First-principles data

[DFT-r2SCAN] CsRh₅IrAl₄Te₂ (space group No. 47): surface energy of the lowest termination of the easiest face = 0.24 J/m², work function of the lowest termination of the easiest face = 0.91 eV
[r2SCAN+rVV10] Ca₂HgSn₃As₂Se₂ (space group No. 164): density = 5.73 g/cm³, energy above competing phases = 167 meV/atom, cohesive energy = 3.52 eV/atom
[DFT-PBEsol] intermetallic TaPt (001) (space group No. 51): surface energy = 2.26 J/m2
[r2SCAN+rVV10] CsLi2I3 (space group Cmcm): static permittivity that screens a point charge = 9.3
[DFT-r2SCAN] GdGa₁₈B₅N₂₄ (012̄) (space group No. 1): surface energy = 1.44 J/m2
[DFT-HSE06] Li4UO5 (space group I4/m): calculated least direct gap = 4.11 eV
[r2SCAN+rVV10] strontium lanthanum indium sulfide (SrLaInS₄) (space group No. 26): formation energy = -1.89 eV/atom
[DFT-r2SCAN] intermetallic Pd₄Sn (space group No. 166): shear modulus = 45 GPa, Young's modulus = 124 GPa
[DFT-r2SCAN] Ag2BeSiSe4 (space group I-4): volume = 22.3 Å³/atom
[a learned potential, on slabs that it relaxed and DFT didn't] WRu2Zn (space group Fm-3m), face: (1 0 0): mean surface energy of the equilibrium shape, from slabs that a learned potential relaxed and DFT didn't = 3.28 J/m², share of the equilibrium shape on its main form of face, from slabs that a learned potential relaxed and DFT didn't = 62 %, flatness of the equilibrium shape, from slabs that a learned potential relaxed and DFT didn't = 1, elongation of the equilibrium shape, from slabs that a learned potential relaxed and DFT didn't = 1, sphericity of the equilibrium shape, from slabs that a learned potential relaxed and DFT didn't = 0.96, share of the equilibrium shape on {100}, from slabs that a learned potential relaxed and DFT didn't = 1 %
[DFT-r2SCAN] nickel iridium germanide (NiIr₂Ge₆) (space group No. 164): density = 9.75 g/cm³, energy above competing phases = 56 meV/atom, cohesive energy = 4.86 eV/atom, states at Fermi level = 0.27 per eV per atom
[DFT-r2SCAN] breithauptite (NiSb), (202̄1) surface (remark: on (20−21), S next to Ni and Sb, H to Ni): energy of H2S's fragments side by side in r2SCAN = -0.12 eV